Simulation summary

| formula | case | method | Sc-Si Mayer bond order (additional bond between the two reactants) | total Hirshfeld charge on the first reactant's atoms [e] |
|---|---|---|---|---|
| activated complex of the gas-phase reaction in which Si2Cl6 silylates ScCl3 to yield Sc(SiCl3)Cl2 and SiCl4 | singlet path | ωB97X-D3(BJ) | 0.13 | -0.18 |